DFT results

At the r2SCAN+rVV10 level, the reaction In-O + HF → In-F + H-O of one molecule with one In-O bond in non-crystalline InGaZnO$_4$ (at one 2.12 Å bond picked for a low transition state, with the attacked In bonded to 6 O, and the leaving O to 1 Zn and 2 In at angles of 116° and 138° to the bond, before the molecule comes) (remark: a learned potential made the glass) shows a Bader charge on the attacked In atom of 1.94 e and an AIM charge on the departing oxygen atom of -1.27 e.